Q: What does HSE06 give for a complex of Si substituting for Ga and a Ga vacancy in GaP (charge 0, spin 1, about Cs symmetry, nucleus: P with 4 Ga at 2.36 to 2.38 Å, 3.84 Å from the atom with the most spin, mean of 2 alike) (remark: the isotropic part lacks core polarization)?
A: The A_iso(³¹P) is 17.9 MHz and the ³¹P dipolar HFC A_dip (A∥ = A_iso + 2A_dip) is 8.85 MHz.

Q: What does DD-PBE0 on HSE06 geometries give for a complex of O substituting for P and an In vacancy in InP (charge -1, spin 1/2, about Cs symmetry, nucleus: P with 3 In at 2.51 to 2.53 Å, 3.98 Å from the atom with the most spin, mean of 2 alike) (remark: the isotropic part lacks core polarization)?
A: The A_iso(³¹P) is 69.1 MHz and the ³¹P dipolar HFC A_dip (A∥ = A_iso + 2A_dip) is 10.1 MHz.